We ran r²SCAN with HSE06's shift on amorphous La0.39Al0.31Hf0.3O1.65 (remark: a learned potential made the glass) and found that its calculated Tauc band gap is 5.632 eV and its n at 633 nm is 1.962. When amorphous Sn31Ge28In22Ga19 oxide is calculated with r²SCAN+rVV10 (remark: a learned potential made the glass), the mass per unit volume is 5.77 g/cm³. We ran r²SCAN with HSE06's shift on amorphous Sn43Zn34Ga23 oxide (remark: a learned potential made the glass) and found that its n at 633 nm is 2.025. When amorphous Ge0.12Si0.21Te0.38Se0.29 is calculated with r²SCAN+rVV10 (remark: a learned potential made the glass; its conductivities tend to be high), the Cahill-Watson-Pohl minimum thermal conductivity at room temperature is 0.24 W m⁻¹ K⁻¹, the Cahill–Pohl κ_min in the high-temperature limit is 0.25 W m⁻¹ K⁻¹, the compressional wave velocity is 2.21 km/s and the transverse speed of sound is 1.19 km/s.